Simulation summary

crystal  symmetry  method  result
CuLuO₂  R-3m, No. 166  DFT-r2SCAN  VB1–VB2 splitting at the VBM 0.42 eV
Pb₃BaO₄  P-62c, No. 190  DFT-r2SCAN  VB1–VB2 splitting at the VBM 0.00 eV
BiAsO4  I41/a  a calculation of effective masses (r2SCAN on HSE06's structure, without spin-orbit coupling)  VB1–VB2 splitting at the VBM 0.52 eV
Pb₂BaO₃  P-3, No. 147  DFT-r2SCAN  VB1–VB2 splitting at the VBM 0.92 eV
CaFe2O4-type La₂BaO₄  -  a calculation of effective masses (r2SCAN on HSE06's structure, without spin-orbit coupling)  VB1–VB2 splitting at the VBM 0.00 eV
Si₂C₃N₆  R-3c, No. 167  a calculation of effective masses (r2SCAN on HSE06's structure, without spin-orbit coupling)  VB1–VB2 splitting at the VBM 0.53 eV
Pb3Al4O9  Cmm2  a calculation of effective masses (r2SCAN on HSE06's structure, without spin-orbit coupling)  VB1–VB2 splitting at the VBM 0.24 eV
CdSb₂O₄  P4₂/mbc, No. 135  a calculation of effective masses (r2SCAN on HSE06's structure, without spin-orbit coupling)  VB1–VB2 splitting at the VBM 0.16 eV
PbSe  Cmcm  DFT-r2SCAN  VB1–VB2 splitting at the VBM 0.84 eV
PbKOF  F-43m, No. 216  DFT-r2SCAN  VB1–VB2 splitting at the VBM 0.00 eV
Sn₁₂Ge₁₁TeO₄₈  P2/m, No. 10  DFT-r2SCAN  VB1–VB2 splitting at the VBM 1.69 eV; smallest energy separation to the next band among states near the valence band maximum 1.38 eV; depth of the highest opposite-spin valence state below the valence band maximum 0.00 eV
Bi₂Si₃O₉  P6₃/m, No. 176  a calculation of effective masses (r2SCAN on HSE06's structure, without spin-orbit coupling)  VB1–VB2 splitting at the VBM 0.50 eV